DFT results

Crystal	Symmetry	Case	Method	Result
(101) Sm$_{2}$C$_{2}$Te surface	C2/c	-	r2SCAN	work function 3.1 eV
KCuTe$_{2}$	P4$_{2}$/ncm	-	r2SCAN+rVV10	density 4.68 g/cm³; energy above competing phases 92 meV/atom; cohesive energy 3.00 eV/atom
K$_{6}$BeO$_{4}$	P6$_{3}$mc	-	r2SCAN+rVV10	density 2.81 g/cm³; energy above competing phases 93 meV/atom; cohesive energy 3.41 eV/atom
CrOs$_{3}$	P6$_{3}$/mmc	-	r2SCAN	energy of formation 0.1 eV/atom
Mg16S15Br	I-43m	(211) surface	PBEsol	surface energy 0.7 J/m2
La$_{7}$Mo$_{7}$O$_{30}$	R$\bar{3}$	-	r2SCAN+U	density 6.09 g/cm³; energy above competing phases 1 meV/atom
Bi$_{2}$Nb$_{3}$S$_{6}$	P6$_{3}$/mcm	-	r2SCAN+rVV10	net moment 0.0 μB/atom
Rb$_{2}$InGe$_{4}$As$_{7}$	Cm	-	r2SCAN	density 4.54 g/cm³; energy above competing phases 38 meV/atom; cohesive energy 3.09 eV/atom